Computed values

When Nb3In in P4/mmm is calculated with r²SCAN (remark: doubtful), the mean carrier speed at the Fermi energy is 3.260 10⁵ m/s and the ωp ∥ c is 3.123 eV. When In2Ga3N5 in I-4m2 is calculated with PBEsol, the modulus of rigidity (Hill average) is 77.48 GPa, the VRH Young's modulus is 200.8 GPa, the stiffness matrix element C11 is 294.2 GPa, the stiffness matrix element C12 is 61.31 GPa and the stiffness matrix element C13 is 133.6 GPa. When Hg8Se5Te3 in P3m1, trigonal is calculated with r²SCAN, the frequency of the lowest Γ-point optical mode (negative values denote imaginary frequencies) is 11.64 cm^-1. When SnGe5Pb2 in Cmm2, orthorhombic is calculated with r²SCAN, the atomic volume is 28.7 Å^3/atom.